orthorhombic intermetallic IrNi5 (Cmmm), -0.75% isotropic strain within the (010) plane by PBEsol+DMFT => largest screened d-shell local moment in the paramagnetic phase 0.226 Bohr magnetons, maximum instantaneous local moment of a d shell 1.057 Bohr magnetons, mass enhancement factor 1.687